Calculated properties

Within rev-vdW-DF2//r2SCAN+rVV10, the etch step (*Si)2SnCl2 + Cl(g) → (*Si)SnCl3 + *Si• (Cl• breaking the Sn-Si back bond, from the Sn side; once the site has reacted with 1 Cl2; Sn in place of the reacting Si atom) on Si(100) 2×1 with both atoms of every dimer bearing one Cl (surface unit cell of 1.18 nm²) (remark: not checked against measurements; includes the strain of a crowded layer; without the halogen atom's spin-orbit coupling) is found to have a pre-reaction adsorption energy, negative for a bound state of -0.57 eV and a ΔE from the separated reactants to the product of -1.73 eV. The etch step (*O)SiF3 + F(g) → *O• + SiF4(g) (F• breaking the last Si-O back bond, from the Si side; once the site has reacted with 2 HF) on α-cristobalite SiO₂(101) at a surface fluorine density of 4.9 nm⁻² (surface unit cell of 1.63 nm²) was studied in HSE06-D3(BJ)//r2SCAN+rVV10 with a CCSD(T) cluster correction (remark: not checked against measurements), where its pre-reaction adsorption energy, negative for a bound state equals -0.01 eV, its ΔE (separated reactants → separated products) equals -0.48 eV, its reaction energy to the adsorbed products, referenced to the separated reactants, excluding desorption equals -0.82 eV and its desorption energy (E_des) of the gas-phase product equals 0.34 eV.